Calculated properties

SiMeCl3 adsorbed on Ru(0001), with a full layer of H in fcc hollows (molecular adsorption, coverage 0.99 nm⁻²) was studied in r²SCAN+rVV10, where its shortest nonbonded H···Ru distance between adsorbate H and surface Ru equals 3.08 Å, its maximum adsorption-induced Si–Cl bond length change equals 0.005 Å, its maximum adsorption-induced Si–C bond length change equals -0.003 Å and its maximum adsorption-induced C–H bond length change equals 0.001 Å.